Calculated properties

We ran DFT-HSE06 on a Nb substitutional on Ga in beta-gallia (Ga site with O coordination number 6 and average bond distance 2.00 Å, supercell moment 0 μB for charge +2, 1 μB for charge +1) (remark: such energies were too low in their lab check) and found that its vertical emission energy for radiative electron capture at charge state +2 is 0.06 eV and its vertical photoionisation energy for electron release from charge state +1 is 2.21 eV.

When α-Ga2O3 (R-3c) with F on 2.08% of the O sites (1.3×10²¹ cm⁻³) (periodic array of neutral dopants, at the undoped r2SCAN lattice, no spin-orbit coupling) is calculated with DFT-r2SCAN (remark: not checked against measurements), the impurity scattering potential for electrons (rms matrix element times cell volume) at q = 0.70 Å⁻¹ and 1.31 eV from the conduction band edge is 30 eV Å³.

We ran r2SCAN molecular dynamics on the recoil ejection of AlCl3 from the surface of amorphous Al2O3 bearing OH, reconstructed and then loaded with 5.4 HCl per square nanometre (whole AlCl3 group kicked along the outward surface normal, 1 Al–O bond to the surface, group's Al atom 1.57 Å below the topmost atom, 1.11 nm² cell, 0 K) (remark: not checked against measurements; may be off, as the trajectory didn't conserve energy well; a learned potential made the glass) and found that its residual outward E_trans of escaped AlCl3 (est., E_recoil = 5.273 eV) is 0.02 eV.

When the second intermediate in the aqueous cleavage of the Si-Sb bond of Si(OH)3-SbH2 (a cluster model of antimony-doped silicon) by HF2⁻ (3 further explicit waters, etchant at 1 mol/L, associative path; at this point: with the bond broken and a new group on the center) is calculated with ωB97M-V/SMD//B3LYP-D4, the intrinsic atomic orbital (IAO) charge on the Si center is 2.00 e, the intrinsic atomic orbital (IAO) charge of the departing antimony is -0.55 e and the Wiberg index of the Si–F bond just formed is 0.62.

We ran LAK on r2SCAN geometries on an In atom (neighbours O at 2.08, 2.13, 2.14, 2.41 and 2.58 Å; nearest metal Ga at 3.10 Å; 1.93 Å from the defect) with the most spin in its sphere at an O vacancy with one H 3.2 Å away (charge 0; as H on metal; the missing O was bonded to 3 In and 1 Ga; the metals nearest to the vacant site are In at 1.9 Å, Zn at 2.1 Å, In at 2.3 Å, Ga at 3.0 Å and Ga at 3.5 Å) in amorphous InGaZnO4 of low density (5.53 g/cm³) (remark: not checked against measurements; a learned potential made the glass; the isotropic part lacks core polarization; this form is never the stable one in HSE06) and found that its Fermi contact term for ¹¹⁵In is 3849 MHz, its A_min(¹¹⁵In) (hyperfine principal value of smallest magnitude) is 3773 MHz, its principal ¹¹⁵In hyperfine coupling constant of intermediate magnitude is 3780 MHz and its ¹¹⁵In A-tensor principal value (largest by absolute value) is 3993 MHz.

When the reaction Hf(HN(CH3)2)Cp(NH)* → HfCp(NH)* + HN(CH3)2* on Hf/N-terminated HfN(100) is calculated with harmonic transition-state theory on optB88-vdW//rev-vdW-DF2 (remark: the same calculation in rev-vdW-DF2 missed its lab check on barriers), the log10 of the rate constant of the forward reaction in s⁻¹ at 200 °C is 11.3, the log10 of the rate constant of the forward reaction in s⁻¹ at 300 °C is 11.6, the log10 of the rate constant of the forward reaction in s⁻¹ at 400 °C is 11.7 and the log10 kb (s⁻¹ per site, unit coverages) at 300 °C is 4.8.

When Ni on Ir's site in IrSi (space group Pnma) (rich limits set by the pure elements or spontaneous vacancies, ignoring other compounds) is calculated with RPBE on r2SCAN geometries (remark: not checked against measurements), the heat of solution of bulk nickel at the Ir-rich limit is 0.07 eV and the heat of solution of bulk nickel at the Si-rich limit is -1.26 eV.

When cleavage along a (111) plane doped with Al at Ir sites in Ir (iridium) (space group Fm-3m) (aluminum sheet concentration 3.91/nm², equivalent to 1 in every 4 primitive planar cells, neutral supercell, split at an interlayer distance of 2.22 Å) is calculated with DFT-r2SCAN, the unrelaxed E_sep (opening δ = 0.25 Å) is 0.537 J/m^2, the unrelaxed E_sep (opening δ = 0.45 Å) is 1.330 J/m^2, the unrelaxed E_sep (opening δ = 0.65 Å) is 2.138 J/m^2, the unrelaxed E_sep (opening δ = 0.9 Å) is 3.001 J/m^2, the unrelaxed E_sep (opening δ = 1.4 Å) is 4.120 J/m^2 and the unrelaxed E_sep (opening δ = 2.2 Å) is 4.834 J/m^2.